DFT results

Compound	Symmetry	Case	Method	Remark	Result
delta-GaSe	P63mc	holes	r2SCAN + spin-orbit coupling	-	Seebeck coefficient at room temperature and a carrier concentration of 1e+19 cm⁻³ 241 μV/K
BaMg3Sn2	C2/m	electron carriers	r2SCAN + spin-orbit coupling	The undoped crystal's own electrons and holes change the coefficient by 10 μV/K or more up to 10²¹ per cm³ at 300 K, up to 10²¹ at 600 K and up to 10²¹ at 900 K, and the second set's often at heavier doping and lower temperature too. Those values, of which some even have their sign reversed, hang on the overlap, and on giving electrons and holes the same relaxation time. r2SCAN can close a real gap. HSE06 gives these bands no gap	Seebeck coefficient at room temperature and a carrier concentration of 1e+18 cm⁻³ 13 μV/K; Seebeck coefficient at room temperature and a carrier concentration of 1e+19 cm⁻³ 13 μV/K; Seebeck coefficient at room temperature and a carrier concentration of 1e+20 cm⁻³ 12 μV/K; Seebeck coefficient at room temperature and a carrier concentration of 1e+21 cm⁻³ 0 μV/K
Na2BeB2O5	C2/c	free holes	HSE06 + spin-orbit coupling	The holes are so heavy that they may hop rather than move in bands, which the calculation assumes	Seebeck coefficient at room temperature and a carrier concentration of 1e+18 cm⁻³ 792 μV/K; Seebeck coefficient at room temperature and a carrier concentration of 1e+19 cm⁻³ 593 μV/K; Seebeck coefficient at room temperature and a carrier concentration of 1e+20 cm⁻³ 395 μV/K; Seebeck coefficient at room temperature and a carrier concentration of 1e+21 cm⁻³ 199 μV/K
14H-SiC	-	electron carriers	r2SCAN + spin-orbit coupling	-	Seebeck coefficient at room temperature and a carrier concentration of 1e+18 cm⁻³ -482 μV/K; Seebeck coefficient at room temperature and a carrier concentration of 1e+19 cm⁻³ -285 μV/K; Seebeck coefficient at room temperature and a carrier concentration of 1e+20 cm⁻³ -109 μV/K; Seebeck coefficient at room temperature and a carrier concentration of 1e+21 cm⁻³ -33 μV/K
10H-ZnS	P63mc	holes	HSE06 + spin-orbit coupling	-	Seebeck coefficient at room temperature and a carrier concentration of 1e+18 cm⁻³ 542 μV/K; Seebeck coefficient at room temperature and a carrier concentration of 1e+19 cm⁻³ 347 μV/K; Seebeck coefficient at room temperature and a carrier concentration of 1e+20 cm⁻³ 175 μV/K
Pb5Zr4TiO15	Cm	electrons	HSE06 + spin-orbit coupling	-	Seebeck coefficient at room temperature and a carrier concentration of 1e+18 cm⁻³ -487 μV/K; Seebeck coefficient at room temperature and a carrier concentration of 1e+19 cm⁻³ -292 μV/K; Seebeck coefficient at room temperature and a carrier concentration of 1e+20 cm⁻³ -118 μV/K; Seebeck coefficient at room temperature and a carrier concentration of 1e+21 cm⁻³ -31 μV/K
Ba2Mg2Sb3	C2/m	electron carriers	r2SCAN + spin-orbit coupling	The undoped crystal's own electrons and holes change the coefficient by 10 μV/K or more up to 10¹⁹ per cm³ at 600 K and up to 10¹⁹ at 900 K, and the second set's often at heavier doping and lower temperature too. Those values, of which some even have their sign reversed, hang on the gap, and on giving electrons and holes the same relaxation time. r2SCAN usually makes a gap too narrow. HSE06 gives these bands a gap of 0.68 eV	Seebeck coefficient at room temperature and a carrier concentration of 1e+21 cm⁻³ -8 μV/K
Zn2Ni3O8	C2/m	free holes	HSE06 + spin-orbit coupling	-	Seebeck coefficient at room temperature and a carrier concentration of 1e+18 cm⁻³ 737 μV/K; Seebeck coefficient at room temperature and a carrier concentration of 1e+19 cm⁻³ 538 μV/K; Seebeck coefficient at room temperature and a carrier concentration of 1e+20 cm⁻³ 341 μV/K; Seebeck coefficient at room temperature and a carrier concentration of 1e+21 cm⁻³ 152 μV/K
BiTeSe3	P21/m	free holes	HSE06 + spin-orbit coupling	-	Seebeck coefficient at room temperature and a carrier concentration of 1e+18 cm⁻³ 1 μV/K; Seebeck coefficient at room temperature and a carrier concentration of 1e+19 cm⁻³ 1 μV/K; Seebeck coefficient at room temperature and a carrier concentration of 1e+20 cm⁻³ 1 μV/K; Seebeck coefficient at room temperature and a carrier concentration of 1e+21 cm⁻³ 5 μV/K
beta-Ca3N2	-	free holes	HSE06 + spin-orbit coupling	-	Seebeck coefficient at room temperature and a carrier concentration of 1e+18 cm⁻³ 754 μV/K; Seebeck coefficient at room temperature and a carrier concentration of 1e+19 cm⁻³ 556 μV/K; Seebeck coefficient at room temperature and a carrier concentration of 1e+20 cm⁻³ 358 μV/K; Seebeck coefficient at room temperature and a carrier concentration of 1e+21 cm⁻³ 168 μV/K
ordered Ba1.5Ca0.5TiO4	P-3m1	electron carriers	HSE06 + spin-orbit coupling	-	Seebeck coefficient at room temperature and a carrier concentration of 1e+18 cm⁻³ -406 μV/K; Seebeck coefficient at room temperature and a carrier concentration of 1e+19 cm⁻³ -215 μV/K; Seebeck coefficient at room temperature and a carrier concentration of 1e+20 cm⁻³ -66 μV/K; Seebeck coefficient at room temperature and a carrier concentration of 1e+21 cm⁻³ -55 μV/K
BaAl2Si2	Pnma	electron carriers	HSE06 + spin-orbit coupling	-	Seebeck coefficient at room temperature and a carrier concentration of 1e+18 cm⁻³ 7 μV/K; Seebeck coefficient at room temperature and a carrier concentration of 1e+19 cm⁻³ 3 μV/K